Relaxed structures from a DFT study of Al(CH3)2Cl adsorbed on Al-terminated θ-CuAl2(001) precovered with 2.2 hfac per nm²

They can include metastable forms and reference structures, such as a clean host or a free molecule. Learned potentials proposed many of the starting structures, and made any amorphous part.

A slab (Al81C22ClCu30F24H10O8), relaxed in rev-vdW-DF2 with the first 60 atoms held:
176
Lattice="13.5152 0 0 0 13.5152 0 0 0 30" pbc="T T F"
Al 2.275 0.068 6
Al 5.474 0.428 6
Al 13.447 2.275 6
Al 3.131 2.635 6
Al 7.681 2.771 6
Al 10.88 3.131 6
Al 5.338 4.978 6
Al 8.537 5.338 6
Al 13.087 5.474 6
Al 2.771 5.834 6
Al 10.744 7.681 6
Al 0.428 8.041 6
Al 4.978 8.177 6
Al 8.177 8.537 6
Al 2.635 10.384 6
Al 5.834 10.744 6
Al 10.384 10.88 6
Al 0.068 11.24 6
Al 8.041 13.087 6
Al 11.24 13.447 6
Cu 0 0 7.218
Cu 9.461 1.352 7.218
Cu 5.406 2.703 7.218
Cu 1.352 4.055 7.218
Cu 10.812 5.406 7.218
Cu 6.758 6.758 7.218
Cu 2.703 8.109 7.218
Cu 12.164 9.461 7.218
Cu 8.109 10.812 7.218
Cu 4.055 12.164 7.218
Al 3.987 0.924 8.435
Al 7.186 1.284 8.435
Al 11.736 1.419 8.435
Al 1.419 1.779 8.435
Al 9.393 3.627 8.435
Al 12.591 3.987 8.435
Al 3.627 4.122 8.435
Al 6.826 4.482 8.435
Al 1.284 6.33 8.435
Al 4.482 6.69 8.435
Al 9.033 6.826 8.435
Al 12.232 7.186 8.435
Al 6.69 9.033 8.435
Al 9.889 9.393 8.435
Al 0.924 9.529 8.435
Al 4.122 9.889 8.435
Al 12.096 11.736 8.435
Al 1.779 12.096 8.435
Al 6.33 12.232 8.435
Al 9.529 12.591 8.435
Cu 0 0 9.653
Cu 9.461 1.352 9.653
Cu 5.406 2.703 9.653
Cu 1.352 4.055 9.653
Cu 10.812 5.406 9.653
Cu 6.758 6.758 9.653
Cu 2.703 8.109 9.653
Cu 12.164 9.461 9.653
Cu 8.109 10.812 9.653
Cu 4.055 12.164 9.653
Al 5.496 0.437 10.741
Al 8.235 8.53 10.741
Al 0.141 11.224 10.727
Al 13.438 2.301 10.77
Al 10.842 3.157 10.842
Al 5.309 5.019 10.752
Al 10.763 7.688 10.785
Al 0.435 8.004 10.772
Al 11.194 13.418 10.842
Al 2.3 0.145 10.885
Al 7.684 2.777 10.898
Al 8.547 5.301 10.859
Al 13.089 5.46 10.857
Al 2.801 5.829 10.85
Al 5.006 8.154 10.903
Al 2.7 10.371 10.864
Al 5.823 10.719 10.858
Al 10.358 10.878 10.893
Al 8.036 13.107 10.869
Al 3.125 2.669 10.957
Cu 13.485 0.046 12.118
Cu 5.381 2.805 12.081
Cu 1.373 4.069 12.142
Cu 6.845 6.778 12.111
Cu 2.796 8.113 12.119
Cu 12.157 9.505 12.083
Cu 8.11 10.835 12.107
Cu 9.433 1.423 12.228
Cu 10.833 5.385 12.197
Cu 4.054 12.155 12.164
Al 11.794 1.648 12.975
Al 9.175 7.051 12.991
Al 12.327 7.25 13.042
Al 0.945 9.559 13.019
Al 12.092 11.771 13.018
Al 1.678 12.089 13.04
Al 6.711 4.573 13.117
Al 1.308 6.419 13.093
Al 6.815 9.055 13.076
Al 6.371 12.444 13.114
Al 4.312 0.878 13.196
Al 7.069 1.511 13.335
Al 3.61 4.226 13.333
Al 9.219 12.756 13.341
Al 0.962 1.948 13.403
Al 12.728 4.194 13.367
Al 4.633 6.756 13.36
Al 9.968 9.498 13.359
Al 3.874 10.021 13.412
Al 9.723 3.646 13.538
O 7.997 3.89 14.348
O 5.388 9.297 14.271
O 10.663 12.023 14.269
O 3.425 1.539 14.545
O 7.958 12.594 14.712
O 2.833 10.026 14.891
C 7.549 2.652 15.049
O 3.062 4.457 15.011
C 5.065 8.038 15.013
C 10.34 10.774 15.013
F 1.99 12.632 14.985
C 2.121 1.567 15.114
F 7.444 8.19 15.223
F 12.719 10.763 15.247
O 10.394 3.408 15.36
H 8.959 6.086 15.367
F 11.646 0.74 15.54
F 5.576 3.909 15.481
H 10.389 7.155 15.524
Cl 12.95 4.915 15.637
C 8.106 11.704 15.734
C 8.582 1.933 15.813
C 1.885 0.268 15.861
C 9.871 2.261 15.938
C 6.293 7.72 15.861
C 3.931 8.185 15.948
C 2.975 9.126 15.879
C 11.534 10.502 15.916
C 9.147 10.87 15.881
C 6.477 3.056 16.047
C 9.794 6.379 16.029
C 2.521 3.867 16.07
F 6.455 6.397 16.052
F 5.764 11.642 16.104
C 2.015 2.623 16.164
H 8.228 1.026 16.302
F 11.556 9.213 16.315
F 0.669 0.171 16.403
F 0.727 8.619 16.422
C 10.886 1.329 16.539
F 5.807 1.986 16.512
Al 10.85 4.823 16.565
H 9.133 10.189 16.735
C 6.976 11.782 16.727
H 3.912 7.486 16.784
F 2.8 13.513 16.798
H 9.333 6.85 16.913
C 1.871 9.203 16.906
F 1.934 5.976 17.004
F 11.585 11.266 17.029
H 1.535 2.359 17.106
F 6.984 3.721 17.122
F 6.322 8.295 17.079
F 10.309 0.335 17.232
F 1.552 10.488 17.196
F 11.784 1.943 17.336
C 2.517 4.779 17.281
F 6.943 13 17.337
F 3.794 5.06 17.674
F 7.058 10.851 17.69
F 2.177 8.582 18.06
F 1.872 4.256 18.345
C 10.948 4.412 18.468
H 10.16 3.712 18.79
H 11.911 3.998 18.795
H 10.781 5.351 19.021

A slab (Al81C22ClCu30F24H10O8), relaxed in rev-vdW-DF2 with the first 60 atoms held:
176
Lattice="13.5152 0 0 0 13.5152 0 0 0 30" pbc="T T F"
Al 2.275 0.068 6
Al 5.474 0.428 6
Al 13.447 2.275 6
Al 3.131 2.635 6
Al 7.681 2.771 6
Al 10.88 3.131 6
Al 5.338 4.978 6
Al 8.537 5.338 6
Al 13.087 5.474 6
Al 2.771 5.834 6
Al 10.744 7.681 6
Al 0.428 8.041 6
Al 4.978 8.177 6
Al 8.177 8.537 6
Al 2.635 10.384 6
Al 5.834 10.744 6
Al 10.384 10.88 6
Al 0.068 11.24 6
Al 8.041 13.087 6
Al 11.24 13.447 6
Cu 0 0 7.218
Cu 9.461 1.352 7.218
Cu 5.406 2.703 7.218
Cu 1.352 4.055 7.218
Cu 10.812 5.406 7.218
Cu 6.758 6.758 7.218
Cu 2.703 8.109 7.218
Cu 12.164 9.461 7.218
Cu 8.109 10.812 7.218
Cu 4.055 12.164 7.218
Al 3.987 0.924 8.435
Al 7.186 1.284 8.435
Al 11.736 1.419 8.435
Al 1.419 1.779 8.435
Al 9.393 3.627 8.435
Al 12.591 3.987 8.435
Al 3.627 4.122 8.435
Al 6.826 4.482 8.435
Al 1.284 6.33 8.435
Al 4.482 6.69 8.435
Al 9.033 6.826 8.435
Al 12.232 7.186 8.435
Al 6.69 9.033 8.435
Al 9.889 9.393 8.435
Al 0.924 9.529 8.435
Al 4.122 9.889 8.435
Al 12.096 11.736 8.435
Al 1.779 12.096 8.435
Al 6.33 12.232 8.435
Al 9.529 12.591 8.435
Cu 0 0 9.653
Cu 9.461 1.352 9.653
Cu 5.406 2.703 9.653
Cu 1.352 4.055 9.653
Cu 10.812 5.406 9.653
Cu 6.758 6.758 9.653
Cu 2.703 8.109 9.653
Cu 12.164 9.461 9.653
Cu 8.109 10.812 9.653
Cu 4.055 12.164 9.653
Al 13.431 2.306 10.732
Al 10.919 3.142 10.725
Al 2.838 5.835 10.734
Al 8.249 8.52 10.739
Al 3.137 2.585 10.841
Al 8.536 5.279 10.819
Al 0.434 8.004 10.835
Al 5.793 10.736 10.836
Al 10.396 10.922 10.824
Al 0.119 11.242 10.784
Al 8.035 13.124 10.798
Al 2.278 0.038 10.918
Al 5.442 0.462 10.892
Al 7.682 2.747 10.924
Al 5.398 4.979 10.854
Al 13.1 5.467 10.911
Al 10.82 7.663 10.858
Al 4.961 8.166 10.909
Al 2.685 10.395 10.871
Al 11.229 13.443 10.851
Cu 13.492 0.014 12.107
Cu 9.511 1.391 12.085
Cu 1.394 4.089 12.11
Cu 10.879 5.448 12.146
Cu 6.763 6.776 12.126
Cu 12.171 9.441 12.128
Cu 8.081 10.856 12.093
Cu 5.466 2.74 12.175
Cu 2.728 8.156 12.153
Cu 4.057 12.219 12.204
Al 11.834 1.657 12.963
Al 1.359 1.844 13.036
Al 3.71 4.369 12.963
Al 9.057 6.946 12.994
Al 6.655 9.108 13.011
Al 9.811 9.447 13.038
Al 0.959 9.753 12.992
Al 6.459 12.454 13.021
Al 9.605 3.634 13.074
Al 1.401 6.376 13.111
Al 12.186 11.699 13.2
Al 9.566 12.644 13.161
Al 4.295 1.01 13.449
Al 7.383 1.396 13.435
Al 12.717 4.097 13.399
Al 6.713 4.658 13.378
Al 1.708 12.302 13.419
Al 4.564 6.845 13.476
Al 11.912 7.404 13.497
Al 3.754 10.141 13.493
O 2.603 1.224 14.285
O 8.223 3.91 14.287
O 13.446 6.639 14.27
O 5.281 9.397 14.281
O 5.752 4.892 14.893
O 5.151 0.59 14.98
C 7.806 2.703 15.047
C 13.14 5.383 15.013
O 10.937 7.416 15.03
O 2.676 10.048 14.965
C 2.187 0.016 15.07
C 5.016 8.154 15.082
F 2 5.462 15.189
F 7.4 8.096 15.194
F 10.161 2.302 15.343
Cl 12.552 11.042 15.394
F 0.102 1.157 15.45
H 8.306 10.579 15.607
H 9.739 9.537 15.828
C 6.652 2.937 15.935
C 5.773 3.943 15.853
C 0.83 5.123 15.893
C 11.98 5.463 15.924
C 11.041 6.422 15.928
C 2.851 9.128 15.936
Al 10.485 12.002 15.858
C 3.271 12.947 15.896
C 4.574 13.262 15.857
C 8.931 2.276 15.967
F 3.509 3.383 16.037
C 6.245 8.052 15.974
C 3.861 8.248 15.999
C 1.157 0.52 16.075
C 9.268 10.489 16.125
F 6.611 12.097 16.143
F 0.91 3.833 16.24
F 8.765 5.941 16.333
F 8.686 1.005 16.37
F 0.574 8.685 16.431
H 2.933 12.22 16.633
H 6.514 2.199 16.722
C 4.559 3.923 16.741
H 11.935 4.683 16.687
F 6.282 6.939 16.706
H 3.872 7.531 16.82
F 6.356 9.102 16.82
C 5.554 12.649 16.822
F 0.65 13.031 16.808
F 1.669 1.423 16.941
C 9.914 6.379 16.933
H 11.467 0.676 16.958
F 0.894 5.854 17.02
C 1.753 9.12 16.971
F 9.089 3.026 17.077
F 4.161 5.157 17.134
H 9.048 10.404 17.204
C 11.023 13.241 17.282
F 9.648 7.602 17.445
F 1.521 10.369 17.452
F 5.014 11.682 17.585
F 6.091 0.064 17.657
F 4.718 3.169 17.844
H 11.788 12.702 17.865
H 10.177 13.46 17.947
F 10.167 5.546 17.963
F 2.031 8.323 18.02

A slab (Al81C22ClCu30F24H10O8), relaxed in rev-vdW-DF2 with the first 60 atoms held:
176
Lattice="13.5152 0 0 0 13.5152 0 0 0 30" pbc="T T F"
Al 2.275 0.068 6
Al 5.474 0.428 6
Al 13.447 2.275 6
Al 3.131 2.635 6
Al 7.681 2.771 6
Al 10.88 3.131 6
Al 5.338 4.978 6
Al 8.537 5.338 6
Al 13.087 5.474 6
Al 2.771 5.834 6
Al 10.744 7.681 6
Al 0.428 8.041 6
Al 4.978 8.177 6
Al 8.177 8.537 6
Al 2.635 10.384 6
Al 5.834 10.744 6
Al 10.384 10.88 6
Al 0.068 11.24 6
Al 8.041 13.087 6
Al 11.24 13.447 6
Cu 0 0 7.218
Cu 9.461 1.352 7.218
Cu 5.406 2.703 7.218
Cu 1.352 4.055 7.218
Cu 10.812 5.406 7.218
Cu 6.758 6.758 7.218
Cu 2.703 8.109 7.218
Cu 12.164 9.461 7.218
Cu 8.109 10.812 7.218
Cu 4.055 12.164 7.218
Al 3.987 0.924 8.435
Al 7.186 1.284 8.435
Al 11.736 1.419 8.435
Al 1.419 1.779 8.435
Al 9.393 3.627 8.435
Al 12.591 3.987 8.435
Al 3.627 4.122 8.435
Al 6.826 4.482 8.435
Al 1.284 6.33 8.435
Al 4.482 6.69 8.435
Al 9.033 6.826 8.435
Al 12.232 7.186 8.435
Al 6.69 9.033 8.435
Al 9.889 9.393 8.435
Al 0.924 9.529 8.435
Al 4.122 9.889 8.435
Al 12.096 11.736 8.435
Al 1.779 12.096 8.435
Al 6.33 12.232 8.435
Al 9.529 12.591 8.435
Cu 0 0 9.653
Cu 9.461 1.352 9.653
Cu 5.406 2.703 9.653
Cu 1.352 4.055 9.653
Cu 10.812 5.406 9.653
Cu 6.758 6.758 9.653
Cu 2.703 8.109 9.653
Cu 12.164 9.461 9.653
Cu 8.109 10.812 9.653
Cu 4.055 12.164 9.653
Al 13.422 2.309 10.732
Al 10.903 3.139 10.721
Al 8.261 8.516 10.729
Al 3.142 2.592 10.848
Al 5.373 4.991 10.825
Al 8.549 5.273 10.825
Al 2.819 5.854 10.753
Al 0.414 8.016 10.812
Al 5.785 10.714 10.834
Al 10.395 10.912 10.821
Al 0.114 11.238 10.784
Al 8.034 13.117 10.802
Al 11.236 13.427 10.843
Al 2.286 0.04 10.922
Al 5.448 0.462 10.895
Al 7.695 2.742 10.917
Al 13.088 5.466 10.896
Al 10.829 7.66 10.863
Al 4.936 8.123 10.947
Al 2.678 10.396 10.868
Cu 13.51 0.009 12.11
Cu 9.515 1.362 12.083
Cu 1.376 4.104 12.109
Cu 10.861 5.442 12.139
Cu 6.768 6.772 12.12
Cu 2.683 8.158 12.132
Cu 12.17 9.438 12.142
Cu 8.073 10.844 12.09
Cu 5.47 2.759 12.173
Cu 4.058 12.204 12.21
Al 3.692 4.434 12.936
Al 11.85 1.62 12.961
Al 1.395 1.848 13.012
Al 9.052 6.96 12.997
Al 6.646 9.076 12.982
Al 9.809 9.463 13.047
Al 0.963 9.752 13
Al 6.449 12.428 13.015
Al 1.302 6.428 13.079
Al 9.589 12.612 13.149
Al 9.793 3.546 13.161
Al 6.922 4.576 13.22
Al 12.217 11.692 13.211
Al 4.314 1.011 13.445
Al 7.362 1.373 13.394
Al 12.706 4.094 13.386
Al 1.732 12.302 13.436
Al 11.817 7.407 13.524
Al 3.785 10.076 13.478
Al 4.992 6.499 13.946
O 2.627 1.251 14.285
O 8.336 3.844 14.268
O 13.358 6.651 14.259
O 5.315 9.336 14.288
O 6.113 5.166 14.846
O 5.165 0.648 14.996
C 7.788 2.683 15.005
C 13.12 5.382 15.004
O 2.722 10.042 14.959
C 2.208 0.045 15.074
F 1.965 5.654 15.073
O 10.841 7.329 15.056
C 5.118 8.182 15.21
F 0.128 1.201 15.447
F 10.097 2.191 15.409
F 7.498 8.16 15.355
Cl 12.595 11.081 15.419
H 8.349 10.618 15.698
C 6.625 3.048 15.832
C 5.912 4.179 15.782
C 0.865 5.173 15.823
C 11.983 5.423 15.944
H 9.781 9.569 15.883
Al 10.527 12.039 15.862
C 3.292 12.987 15.907
C 4.591 13.323 15.877
C 8.841 2.18 15.978
C 11.001 6.342 15.953
C 2.918 9.176 15.973
C 1.185 0.571 16.075
F 1.112 3.884 16.085
C 6.345 8.199 16.116
C 3.948 8.328 16.104
C 9.326 10.528 16.185
F 6.639 12.189 16.23
F 8.54 0.907 16.327
F 8.733 5.84 16.387
F 0.641 8.704 16.42
F 4.058 5.449 16.535
H 6.356 2.323 16.6
H 2.958 12.263 16.649
H 11.983 4.649 16.715
C 4.867 4.401 16.849
F 0.679 13.104 16.836
H 11.523 0.734 16.917
F 1.711 1.494 16.914
F 6.434 9.318 16.866
C 5.566 12.748 16.871
F 4.074 3.313 17.009
F 0.928 5.845 16.982
C 9.89 6.271 16.975
F 6.369 7.149 16.953
H 3.961 7.688 16.983
C 1.797 9.172 16.984
F 8.964 2.89 17.119
H 9.139 10.458 17.271
C 11.047 13.321 17.255
F 1.529 10.425 17.435
F 9.629 7.484 17.514
F 6.075 0.203 17.683
F 5.026 11.803 17.661
H 10.19 0.064 17.892
H 11.782 12.783 17.877
F 10.165 5.419 17.985
F 5.41 4.672 18.059
F 2.057 8.4 18.057

A slab (Al81C22ClCu30F24H10O8), relaxed in rev-vdW-DF2 with the first 60 atoms held:
176
Lattice="13.5152 0 0 0 13.5152 0 0 0 30" pbc="T T F"
Al 2.275 0.068 6
Al 5.474 0.428 6
Al 13.447 2.275 6
Al 3.131 2.635 6
Al 7.681 2.771 6
Al 10.88 3.131 6
Al 5.338 4.978 6
Al 8.537 5.338 6
Al 13.087 5.474 6
Al 2.771 5.834 6
Al 10.744 7.681 6
Al 0.428 8.041 6
Al 4.978 8.177 6
Al 8.177 8.537 6
Al 2.635 10.384 6
Al 5.834 10.744 6
Al 10.384 10.88 6
Al 0.068 11.24 6
Al 8.041 13.087 6
Al 11.24 13.447 6
Cu 0 0 7.218
Cu 9.461 1.352 7.218
Cu 5.406 2.703 7.218
Cu 1.352 4.055 7.218
Cu 10.812 5.406 7.218
Cu 6.758 6.758 7.218
Cu 2.703 8.109 7.218
Cu 12.164 9.461 7.218
Cu 8.109 10.812 7.218
Cu 4.055 12.164 7.218
Al 3.987 0.924 8.435
Al 7.186 1.284 8.435
Al 11.736 1.419 8.435
Al 1.419 1.779 8.435
Al 9.393 3.627 8.435
Al 12.591 3.987 8.435
Al 3.627 4.122 8.435
Al 6.826 4.482 8.435
Al 1.284 6.33 8.435
Al 4.482 6.69 8.435
Al 9.033 6.826 8.435
Al 12.232 7.186 8.435
Al 6.69 9.033 8.435
Al 9.889 9.393 8.435
Al 0.924 9.529 8.435
Al 4.122 9.889 8.435
Al 12.096 11.736 8.435
Al 1.779 12.096 8.435
Al 6.33 12.232 8.435
Al 9.529 12.591 8.435
Cu 0 0 9.653
Cu 9.461 1.352 9.653
Cu 5.406 2.703 9.653
Cu 1.352 4.055 9.653
Cu 10.812 5.406 9.653
Cu 6.758 6.758 9.653
Cu 2.703 8.109 9.653
Cu 12.164 9.461 9.653
Cu 8.109 10.812 9.653
Cu 4.055 12.164 9.653
Al 5.559 0.417 10.717
Al 2.618 10.43 10.72
Al 0.105 11.262 10.726
Al 10.95 3.115 10.759
Al 8.485 5.322 10.841
Al 13.099 5.481 10.814
Al 2.796 5.841 10.794
Al 10.691 7.723 10.758
Al 0.417 8.02 10.809
Al 5.846 10.713 10.848
Al 11.24 13.395 10.837
Al 2.294 0.079 10.909
Al 0.016 2.269 10.883
Al 3.14 2.629 10.879
Al 7.664 2.755 10.907
Al 5.342 4.994 10.867
Al 4.983 8.177 10.887
Al 8.125 8.578 10.893
Al 10.377 10.862 10.932
Al 8.118 13.073 10.873
Cu 5.411 2.75 12.115
Cu 10.767 5.429 12.106
Cu 2.681 8.171 12.059
Cu 12.211 9.5 12.08
Cu 4.107 12.197 12.103
Cu 0.071 0.051 12.161
Cu 9.458 1.347 12.168
Cu 1.379 4.044 12.187
Cu 6.747 6.828 12.176
Cu 8.16 10.826 12.192
Al 1.012 9.77 12.927
Al 11.772 1.589 13.003
Al 9.316 3.695 13.024
Al 9.148 7.054 13.021
Al 12.267 7.212 13.046
Al 6.419 12.471 12.991
Al 4.15 0.944 13.1
Al 12.546 4.111 13.148
Al 3.659 4.351 13.148
Al 1.291 6.379 13.106
Al 4.034 9.972 13.054
Al 12.272 11.76 13.069
Al 4.377 6.915 13.319
Al 7.205 1.456 13.431
Al 6.456 4.733 13.382
Al 10.108 9.482 13.434
Al 1.907 12.201 13.382
Al 9.368 12.731 13.45
Al 1.187 1.968 13.5
Al 6.962 9.101 13.461
O 2.718 1.176 14.303
O 7.899 4.002 14.289
O 5.262 9.326 14.308
O 10.907 11.988 14.32
O 5.155 4.501 14.72
O 0.245 2.054 15.043
C 4.822 8.08 15.01
O 7.794 8.573 14.974
O 8.365 12.795 14.953
C 2.361 13.434 15.027
C 7.596 2.762 15.075
C 10.567 10.742 15.072
F 9.975 2.75 15.249
F 2.777 9.309 15.306
F 12.963 10.602 15.286
F 4.741 13.379 15.265
H 12.399 6.095 15.569
C 5.334 3.652 15.775
C 7.183 7.738 15.832
C 1.194 0.046 15.929
C 0.296 1.045 15.928
C 6.401 2.856 15.943
H 11.466 4.583 15.881
C 5.865 7.469 15.864
C 3.654 8.44 15.925
C 11.766 10.364 15.94
C 8.479 11.861 15.919
C 3.546 13.093 15.918
C 8.802 2.63 15.993
H 13.266 4.578 15.963
C 9.429 10.917 15.994
F 9.155 6.438 16.073
F 2.995 3.559 16.159
C 12.354 5.167 16.162
F 3.551 11.788 16.241
F 11.502 0.679 16.29
F 2.949 7.334 16.252
F 11.736 9.046 16.252
F 6.23 11.243 16.264
F 8.846 1.471 16.648
H 5.499 6.753 16.6
H 1.103 12.776 16.682
H 6.413 2.2 16.817
C 4.21 3.737 16.774
C 8.151 7.071 16.774
H 9.362 10.184 16.798
C 12.666 1.045 16.91
F 8.878 3.623 16.913
C 7.313 11.823 16.875
F 3.608 0.279 17.068
F 4.012 9.048 17.075
F 11.863 11.047 17.099
F 6.915 13.06 17.263
F 12.449 2.284 17.429
F 4.157 4.968 17.35
F 7.574 6.151 17.568
F 8.783 7.971 17.578
F 4.312 2.832 17.758
F 12.851 0.198 17.939
F 7.566 11.102 17.986
Al 12.303 5.674 18.057
Cl 0.335 7.017 18.611
H 10.603 4.109 19.152
H 10.114 5.802 19.341
C 10.98 5.12 19.367
H 11.381 5.139 20.39

A slab (Al81C22ClCu30F24H10O8), relaxed in rev-vdW-DF2 with the first 60 atoms held:
176
Lattice="13.5152 0 0 0 13.5152 0 0 0 30" pbc="T T F"
Al 2.275 0.068 6
Al 5.474 0.428 6
Al 13.447 2.275 6
Al 3.131 2.635 6
Al 7.681 2.771 6
Al 10.88 3.131 6
Al 5.338 4.978 6
Al 8.537 5.338 6
Al 13.087 5.474 6
Al 2.771 5.834 6
Al 10.744 7.681 6
Al 0.428 8.041 6
Al 4.978 8.177 6
Al 8.177 8.537 6
Al 2.635 10.384 6
Al 5.834 10.744 6
Al 10.384 10.88 6
Al 0.068 11.24 6
Al 8.041 13.087 6
Al 11.24 13.447 6
Cu 0 0 7.218
Cu 9.461 1.352 7.218
Cu 5.406 2.703 7.218
Cu 1.352 4.055 7.218
Cu 10.812 5.406 7.218
Cu 6.758 6.758 7.218
Cu 2.703 8.109 7.218
Cu 12.164 9.461 7.218
Cu 8.109 10.812 7.218
Cu 4.055 12.164 7.218
Al 3.987 0.924 8.435
Al 7.186 1.284 8.435
Al 11.736 1.42 8.435
Al 1.42 1.779 8.435
Al 9.393 3.627 8.435
Al 12.592 3.987 8.435
Al 3.627 4.122 8.435
Al 6.826 4.482 8.435
Al 1.284 6.33 8.435
Al 4.482 6.69 8.435
Al 9.033 6.826 8.435
Al 12.232 7.186 8.435
Al 6.69 9.033 8.435
Al 9.888 9.393 8.435
Al 0.924 9.529 8.435
Al 4.122 9.888 8.435
Al 12.096 11.736 8.435
Al 1.779 12.096 8.435
Al 6.33 12.232 8.435
Al 9.529 12.592 8.435
Cu 0 0 9.653
Cu 9.461 1.352 9.653
Cu 5.406 2.703 9.653
Cu 1.352 4.055 9.653
Cu 10.812 5.406 9.653
Cu 6.758 6.758 9.653
Cu 2.703 8.109 9.653
Cu 12.164 9.461 9.653
Cu 8.109 10.812 9.653
Cu 4.055 12.164 9.653
Al 2.842 5.83 10.739
Al 8.25 8.523 10.713
Al 2.308 0.108 10.788
Al 5.498 0.435 10.768
Al 13.474 2.3 10.816
Al 10.933 3.14 10.777
Al 8.534 5.33 10.825
Al 0.418 7.98 10.834
Al 0.123 11.235 10.765
Al 8.031 13.102 10.836
Al 11.207 13.428 10.847
Al 3.164 2.653 10.851
Al 7.691 2.793 10.858
Al 5.371 4.993 10.852
Al 13.1 5.445 10.939
Al 10.813 7.676 10.861
Al 4.985 8.168 10.901
Al 2.706 10.384 10.867
Al 5.84 10.716 10.872
Al 10.371 10.876 10.916
Cu 13.481 0.037 12.123
Cu 9.487 1.413 12.128
Cu 5.446 2.741 12.069
Cu 1.425 4.068 12.128
Cu 6.778 6.746 12.145
Cu 2.733 8.17 12.14
Cu 8.108 10.83 12.094
Cu 10.876 5.447 12.173
Cu 12.149 9.469 12.173
Cu 4.114 12.15 12.16
Al 11.834 1.672 13.01
Al 9.383 3.75 13.034
Al 9.095 7.091 12.966
Al 0.946 9.692 12.998
Al 1.588 1.739 13.071
Al 3.717 4.277 13.133
Al 1.445 6.348 13.08
Al 6.831 9.036 13.093
Al 12.07 11.804 13.078
Al 1.766 12.205 13.075
Al 6.381 12.463 13.14
Al 4.144 0.925 13.154
Al 7.219 1.509 13.298
Al 9.175 12.797 13.283
Al 12.761 4.079 13.421
Al 6.458 4.635 13.401
Al 4.5 6.857 13.354
Al 9.901 9.588 13.444
Al 12.015 7.355 13.466
Al 3.886 10.085 13.456
O 7.959 3.971 14.293
O 0.034 6.593 14.304
O 5.395 9.299 14.288
O 10.591 12.153 14.262
O 7.822 12.573 14.607
O 5.17 4.273 14.752
C 7.72 2.677 15.001
C 13.21 5.348 15.049
O 11.031 7.422 14.997
C 5.009 8.056 15.026
O 2.928 10.219 14.982
C 10.29 10.931 15.074
F 10.095 2.909 15.211
F 12.671 11.008 15.199
F 2.074 5.209 15.301
F 7.388 8.004 15.287
C 8.001 11.782 15.714
C 5.423 3.384 15.757
C 8.958 2.426 15.855
C 6.551 2.67 15.891
C 12.045 5.474 15.945
C 11.118 6.444 15.913
C 6.187 7.722 15.931
C 3.837 8.216 15.917
C 2.954 9.229 15.889
C 9.093 11.038 15.938
C 0.866 5.039 15.964
C 11.504 10.85 15.982
F 5.658 11.724 16.034
F 9.174 1.119 16.096
F 3.203 2.67 16.103
F 0.649 8.823 16.198
F 8.831 5.976 16.296
F 6.196 6.42 16.274
F 0.801 3.767 16.403
F 11.61 9.695 16.631
H 6.609 1.981 16.733
C 4.291 3.217 16.733
H 11.973 4.709 16.719
H 3.726 7.444 16.681
C 6.857 11.903 16.683
C 1.784 9.264 16.84
C 9.975 6.395 16.889
H 9.128 10.457 16.866
F 11.572 11.853 16.88
F 0.957 5.84 17.047
F 8.947 3.053 17.052
F 6.239 8.436 17.075
F 6.797 13.156 17.22
F 3.89 4.404 17.251
F 1.52 10.518 17.27
F 9.689 7.652 17.406
F 6.922 11.029 17.69
F 4.603 2.403 17.758
F 10.204 5.587 17.939
F 1.956 8.476 17.918
H 12.51 8.026 18.509
C 12.171 7.798 19.532
Cl 9.749 10.293 19.478
H 12.38 6.734 19.726
Al 10.286 8.238 19.783
H 7.954 7.207 19.998
H 12.805 8.391 20.21
H 9.173 6.074 20.636
C 8.889 7.135 20.577
H 8.653 7.477 21.597
